Simulation summary

With PBE+D3(BJ), we obtain for SSe₂ (C2) (remark: doubtful: the cell and its end members may not have kept one structure) a ΔH_mix from the P3121 end members S and Se of 24.54 meV/atom.